Calculated properties

TaNbCo6Al4 (space group I4/mmm) by PET-OMat-S (machine-learned potential) => energy of formation -0.5 eV per atom
Mg₆ZrTe₈ (space group #225) by GW (G0W0@HSE06) => calculated smallest direct gap 1.232 eV
Li2TeSeO6F2 (space group Cm) by r2SCAN+D4 => mean electron mass 0.87 electron masses
2H-VTe₂ by SCAN => density of states within about 0.2 eV of the Fermi level 0.149 states/eV per atom, spin polarisation near the Fermi level 79.65 %, largest spin moment on one atom 1.333 μB
Mn₃V₂O₈ (space group #2), in the Zn₃V₂O₈ lattice by HSE06 => lowest optical phonon at the zone centre (negative if imaginary) -64.54 cm⁻¹
RuAu₃ (space group #221) by BEEF-vdW (remark: doubtful) => density of states within about 0.2 eV of the Fermi level 1.438 states/eV per atom
KAlO₂ (space group #122) by r2SCAN+D3(BJ) => mean electronic relative permittivity 2.592, long-wavelength refractive index (mean over directions) 1.610, birefringence (extraordinary less ordinary index) -0.007 [lab value: KAlO2 (cubic, Fd-3m): refractive index 1.603 (single crystal, at 589 nm)]
Cd₇S₄Se₃ (space group #44) by HSE06 => energy of formation -0.8 eV per atom